monoclinic ZrO2 (space group P21/c), Ca on Zr's site next to a vacancy of O, charge +1, spin 1/2, on the O site with 3 Zr at a mean 2.09 Å, about C1 symmetry, nucleus: Zr with 7 O at 2.05 to 2.25 Å, 2.25 Å from the atom with the most spin by r2SCAN on HSE06 geometries (remark: this charge is never the stable one) → quadrupole coupling eQVzz/h of ⁹¹Zr -29.6 MHz, net spin on the atom (in its Voronoi cell) -0.014 electrons
In-Zn-O in the amorphous phase (In:Zn at. ratio 1:3), O atom (bonded to 1 In and 3 Zn at 2.01 to 2.18 Å), defect-free, quenched sample 5 by DFT (r2SCAN) (remark: such values missed their lab check; a learned potential made the glass) → quadrupole coupling C_Q of ¹⁷O -2.93 MHz, field-gradient asymmetry η 0.50
Ti5Si3 (space group P63/mcm), Ca migration by the vacancy mechanism, on Ti's site, paired with a vacancy of Ti by RPBE on r2SCAN geometries (remark: not checked against measurements; an upper bound; activation energies built on it missed their lab check) → migration barrier (along [001]) 2.63 eV, upper bound on the migration barrier (in all three dimensions) 3.74 eV, top of the highest hop in which the guest moves (above the lowest guest-vacancy pair) 1.15 eV
wurtzite AlN (space group P63mc), Ge on Al's site next to Si on Al's site, charge -1, spin 1/2, about Cs symmetry, nucleus: Al with 4 N at 1.87 to 1.90 Å, 5.12 Å from the atom with the most spin, mean of 2 alike by PBEsol on HSE06 geometries (remark: this charge is never the stable one; the isotropic part lacks core polarization) → isotropic ²⁷Al hyperfine coupling a 20.3 MHz, axial ²⁷Al hyperfine coupling b (A∥ = a + 2b) 1.06 MHz
H-terminated GaP(001)-(2×2), neutral Be atom on Ga's site, one H on each dimer, 1.18 nm² cell by r2SCAN+rVV10 → mean length of the Be atom's bonds to the host (in the second atomic layer) 2.20 Å, mean length of the Be atom's bonds to the host (in the fourth atomic layer) 2.17 Å, mean length of the Be atom's bonds to the host (in the sixth atomic layer) 2.21 Å, mean length of the Be atom's bonds to the host (in the eighth atomic layer) 2.20 Å, mean length of the Be atom's bonds to the host (in the tenth atomic layer) 2.21 Å
a-In–Ga–Zn–O with cation ratio In:Ga:Zn = 5:1:6, In atom (bonded to 5 O; 2.68 Å from the defect) at two interstitial H from a split H2 (charge 0; as one H on metal and a hydroxyl; the metals nearest to either H are Zn at 1.7 Å, Zn at 1.8 Å, In at 2.7 Å, Zn at 2.7 Å and Zn at 2.7 Å) by DFT (r2SCAN) (remark: such values missed their lab check, which had only other elements; a learned potential made the glass) → quadrupole coupling C_Q of ¹¹⁵In -186 MHz, field-gradient asymmetry η 0.68
Pca2₁ HfO2 with Y on 9.38% and V on 9.38% of the cation sites, stress-free, one quasi-random Hf26Y3V3O64 cell, lowest unconstrained path found for polarization reversal in 32 formula units by r2SCAN+rVV10 → volume per cation site (at the transition state) 33.88 Å³, calculated band gap (at the transition state) 2.3 eV
In-Ga-O in the amorphous phase (In:Ga at. ratio 1:5), O atom (bonded to 2 In and 1 Ga at 1.93 to 2.25 Å), defect-free, quenched sample 3 by DFT (r2SCAN) (remark: such values missed their lab check; a learned potential made the glass) → quadrupole coupling C_Q of ¹⁷O -2.58 MHz, field-gradient asymmetry η 0.68
molybdenum monocarbide (space group P-6m2), added Pd atom, having taken the site of one C, which it pushed off by DFT (r2SCAN) → Bader charge of Pd -0.42 e, magnetic moment of Pd 0 μB, relaxation volume 18.9 Å³, shortest Pd-C distance 2.01 Å, shortest Pd-Mo distance 2.34 Å
hexagonal germanium dioxide, Si–F defect pair (Si_Ge–F_O), charge +1, C1 symmetry, local vibrational mode: the 8th highest of 9, in a phonon gap by DFT (r2SCAN) (remark: its lab check passed, but had no case like this) → harmonic wavenumber 377 cm-1, harmonic wavenumber (³⁰Si in place of ²⁸Si at the defect's Si) 375 cm-1
4H-silicon carbide, vanadium dopant on a Si site next to a P dopant on a C site, 4H polytype, charge +1, spin 1/2, on the quasi-cubic site of C and the quasi-cubic site of Si, about Cs symmetry, nucleus: C with 4 Si at 1.86 to 1.89 Å, 4.03 Å from the atom with the most spin, mean of 2 alike by hybrid DFT (HSE06) → principal ¹³C hyperfine value (smallest in size) 5.77 MHz, principal ¹³C hyperfine value (middle in size) 5.92 MHz, principal ¹³C hyperfine value (largest in size) 8.64 MHz, core-polarization part of the isotropic ¹³C hyperfine coupling -0.64 MHz
free monolayer of h-BN, one impact of a neutral 25 eV Ne atom, incident along the normal, aimed at a point 0.1 Å from the highest B atom, on a line that passes 0.10 Å from B at the top and 1.38 Å from N at the top, slab at 0 K by r2SCAN molecular dynamics (remark: one trajectory, not a mean) → kinetic energy of the atoms that stay (at the run's end, after 185 fs) 10.10 eV, gain in potential energy (at the run's end, after 185 fs) 11.66 eV, energy carried off by the damping that stands for the surrounding solid (at the run's end, after 185 fs) 1.61 eV
decomposition of chemisorbed or physisorbed CH2CNH to surface-bound CH2CN and H on Hf/N-terminated HfN(100) by r2SCAN+rVV10//rev-vdW-DF2 (remark: the same calculation in rev-vdW-DF2 missed its lab check) → activation barrier from the adsorbed reactant 1.21 eV, energy of the transition state relative to the gas-phase reactant -1.82 eV
TiN(001)/m-HfO2(010)/TiN(001) stack, N atom (bonded to 1 N at 1.40 Å and 4 Ti at 1.99 to 2.13 Å; 2.5 Å from the defect's centre; 0.3 Å into the electrode from the electrode's outer plane) at interstitial O (2.3 Å into the electrode from the electrode's outer plane) in a stack by LAK ΔSCF on r2SCAN geometries (remark: atoms' shifts narrowly missed their lab check; one small model of the interface; the stack has a lower, rebuilt form; includes a wider rearrangement of the stack; atoms move off their sites) → core-level N 1s binding energy (from the Fermi level, calibrated to one measured line) 397.94 eV, core-level N 1s binding-energy shift (relative to the mean line inside the electrode without the defect) 0.97 eV
H elimination from adsorbed CH3NCH to adsorbed CH2NCH on Si-terminated IrSi(011) (lattice axes b < a < c) carrying 7.6 preadsorbed Si/nm², 1.57 nm² cell by rev-vdW-DF2 (remark: not checked against measurements) → reaction energy (each species adsorbed separately) 0.37 eV
gas-phase dissociative ionization e⁻ + Pt(MeCp)HMe2 → PtHMe2 + MeCp⁺ + 2 e⁻ by PBE0-D3(BJ)//ωB97X-D3(BJ) (remark: not checked against measurements; a ground state's spin is unsure) → thermochemical threshold energy at 0 K 11.18 eV
insertion channel of the gas-phase SiCl2 + B(CH3)3 reaction leading to CH3B(CH3)SiCl2CH3 by CCSD(T)//ωB97X-D3(BJ) → reaction enthalpy at 298 K -135.4 kJ/mol
gallium nitride, vacancy–Mn defect pair (V_Ga–Mn_Ga), charge +2, spin 5/2, about Cs symmetry, nucleus: N with 3 Ga at 1.93 to 1.94 Å, 5.13 Å from the atom with the most spin by DD-PBE0 on HSE06 geometries (remark: a state with opposed spins is lower; the ground state is unsure) → isotropic ¹⁴N hyperfine coupling a 6.22 MHz, axial ¹⁴N hyperfine coupling b (A∥ = a + 2b) 7.73 MHz, quadrupole coupling eQVzz/h of ¹⁴N 4.37 MHz, net spin on the atom (in its Voronoi cell) 0.859 electrons
HfSSe stacked AbC BaC on a HfS2 layer, its Se side down and S side up (Se-Hf-S), sites lettered from the bottom, anions in capitals, strained to a common lattice by DFT (LDA) (remark: not checked against measurements) → energy relative to AbC AcB stacking 4.55 meV per unit cell, interlayer spacing between the facing atomic planes 2.942 Å, electrostatic potential step (vacuum above minus below) -63.3 mV, interlayer shear mode of rigid layers 12.7 cm-1, interlayer breathing mode of rigid layers 31.1 cm-1
zb-AlN:Sr,Si with Sr on 8.33% and Si on 8.33% of cation sites, stress-free, one quasi-random Al40Sr4Si4N48 cell by DFT (LDA) (remark: the same calculation in HSE06 missed its lab check) → calculated band gap (counting any defect levels) 2.1 eV
monolayer α-In2Se3-type Al2Se2Te whose planes run Se, Al, Te, Al, Se from the bottom, in a form with sixfold metals and the middle anion off-centre, on its own relaxed lattice by r2SCAN+rVV10 (remark: not checked against measurements; the gap closes away from the polar form, so it's sensitive to the k-mesh) → energy relative to the polar form -5.50 meV per 5-atom cell
missing oxygen atom in amorphous In-Ga-Zn oxide with In, Ga and Zn in the atomic ratio 2:3:1, mean over sites by r2SCAN + transition-state theory (remark: a learned potential made the glass; not checked against measurements) → log10 of the lowest-barrier hop's rate per second (charge +2, the vacancy moves, at 100 °C) 3.8
SiH3Cl(ads) → SiH3(ads) + Cl(ads) on Si-terminated TaSi2(10-12), CH3-precovered at 7.9 nm⁻², 1.53 nm² cell by rev-vdW-DF2 (remark: this method missed its lab check on clean surfaces' barriers; the surface itself rearranges; an adsorbed state may be short-lived; it may split as it lands; the layer has a lower arrangement that the search missed; the barrier may be far too high, as the path may not begin at the reactant's lowest pose; the saddle has no imaginary mode on a rigid slab; further bonds break past the saddle) → activation barrier from the adsorbed reactant 0.92 eV
reaction MoCp(CO)2(NO)* → MoCp(CO)(NO)* + CO* on Mo(110) precovered with 9.1 CO per nm², 1.75 nm² cell by harmonic transition-state theory on rev-vdW-DF2 (remark: this method missed its lab check on clean surfaces' barriers; an adsorbed state may be short-lived; the barrier may be too high, as the path starts above the reactants' lowest state; may be too fast, as any rise to the separated fragments isn't counted) → log10 of the forward rate constant in s⁻¹ (200 °C) -1.7, log10 of the forward rate constant in s⁻¹ (300 °C) 1.0, log10 of the forward rate constant in s⁻¹ (400 °C) 2.9
In-N bond breaking by OH⁻(aq) in InN modeled as an In(OH)F(H2O)-NHIn(OH)2(H2O) cluster, 3 further explicit waters, etchant at 1 mol/L, hydrolysis by B3LYP-D4/C-PCM (remark: this method missed its lab check; the metal has fewer neighbors than in many solids, so may react far more easily than its film; the metal may hold too few waters; ωB97M-V's barriers on metals are below measured ones; forms with a further bridge, which can be much lower, were left out) → Gibbs energy rise at 25 °C (between the two points that set ωB97M-V's barrier) 60.7 kJ/mol
clean (111) surface of iridium, band of the antisymmetric deformation of CH3 bonded to N (mixed with the umbrella of CH3 bonded to N; the higher in wavenumber of 2 such; 16 modes per cell) at the reacting site after the step Ti(NMe2)4 → Ti(NMe2)3* + NMe2*, 1.0 nm² cell by r2SCAN+rVV10 (remark: not checked against measurements; the product may have lower forms) → infrared intensity (per cell, field normal to the surface) 14 km/mol
N on Si's site near the interface of pseudomorphic Si0.5Ge0.5 on Si(001), 3.1 Å into the Si from interface 1 by hybrid DFT (HSE06) (remark: one site in one model; this method missed its lab check) → transition level above valence band of Si0.5Ge0.5 (0/-1) 0.37 eV
single Mn adatom at a square-microfacet (A-type) step on the Os(0001) surface by r2SCAN+rVV10 → energy at the step's foot relative to the terrace -1.100 eV
the reaction Al(CH2CHCH2)(CH3)* → Al(CH2CHCH2)* + CH3* on Al-terminated NiAl(100) by harmonic transition-state theory on r2SCAN+rVV10//rev-vdW-DF2 (remark: the same calculation in rev-vdW-DF2 missed its lab check on barriers) → log10 of the forward rate constant in s⁻¹ (200 °C) 9.8, log10 of the forward rate constant in s⁻¹ (300 °C) 10.2, log10 of the forward rate constant in s⁻¹ (400 °C) 10.5, log10 of the backward rate constant in s⁻¹ (300 °C, per site at unit coverages) 5.0
In-Zn-O in the amorphous phase (In:Zn at. ratio 1:2), O atom (neighbours Zn at 1.86 Å (which has 4 O), In at 2.04 Å (6 O), In at 2.17 Å (5 O); 2.55 Å from the defect) at interstitial H (charge -1; as H on metal; nearest metals In at 1.9 Å, In at 2.0 Å, Zn at 2.8 Å, In at 2.9 Å and Zn at 3.1 Å) by HSE06 ΔSCF on r2SCAN geometries (remark: not checked against measurements; a learned potential made the glass; usually not the lowest form at this charge; without the cell's charged background, about 0.2 eV higher per unit of positive charge) → core-level O 1s binding-energy shift (relative to its element's mean in the defect-free film) -0.55 eV
gas-phase dissociative ionization e⁻ + TeMe(NHtBu) → TeMe + NHtBu⁺ (rearranged) + 2 e⁻ by ωB97M-V//ωB97X-D3(BJ) (remark: not checked against measurements) → thermochemical threshold energy at 0 K 6.90 eV
adsorbate-free monoclinic WO3(001), reaction N2H4 → NHNH2* + H* (dissociative adsorption), 1.08 nm² cell by HSE06-D3(BJ)//r2SCAN+rVV10 (remark: r2SCAN+rVV10 missed its lab check on barriers; charge probably enters the slab's conduction band, so it's sensitive to the k-mesh and method; its electronic state is in doubt) → activation barrier (from the adsorbed state) 1.16 eV, transition-state energy (relative to the separated reactants) -0.32 eV, reverse barrier 0.02 eV, overall barrier (largest rise from any state to a later one) 1.16 eV